DFT results

Task: estimate the r2SCAN+rVV10 result for a free-standing (101) film of 6 cation layers cut from tetragonal (P42/nmc) HfO2 (indexed on a 3.6 × 3.6 × 5.2 Å cell, bare, doped with 1 N for O and 1 F for O per 45 Å² cell, dopants in the outermost cation layer) (remark: this method missed its lab check; the doped film is only metastable; the doped film is only metastable with the dopants in the middle).
Answer: energy change on dopant segregation from the middle of the slab (negative if energetically preferred) -0.931 eV per N